1. perovskite TaKO3, +1.5% [110]/[001] shear strain: mBJ calculated band gap E_g 3.48 eV [measured: unstrained TaKO3 (perovskite, Pm-3m): band gap 3.5 eV (approximate)]
2. Hg5PbS6 (P3m1), at the lattice parameters of PbCd5S6: HSE06 calculated band gap E_g 0.82 eV
3. B4P2AsSb (P3m1): LDA (remark: doubtful: the gap is so narrow that the bands may be crossed or inverted) calculated band gap E_g 0.10 eV
4. RuNiLaGe2 (P4/nmm): PBEsol calculated band gap E_g 0.00 eV